Calculated properties

Sn3HfO8 in P-4m2 by DFT (PBEsol) (remark: without LO-TO splitting) -> highest zone-center phonon 701 cm-1
In4AuNi6Pd in Pmm2, biaxially strained by +1.6% in the (001) plane by SevenNet-0 (machine-learned potential) -> energy relative to the unstrained cell 3.414 meV/atom, mean in-plane stress, positive in tension 2.063 GPa
Ag3Ni in Pm-3m by DFT (PBE) -> bulk modulus 108 GPa
ilmenite-type lithium metatantalate in R-3 by DFT (PBE) (remark: without LO-TO splitting) -> highest zone-center phonon 762 cm-1